DFT results

DFT (r2SCAN) predicts that MnPt5As (P4/mmm, #123) has a number of electrons in occupied 4p states per As atom of 3.5 and a band center ε_4p − EF of occupied As states of -5.62 eV.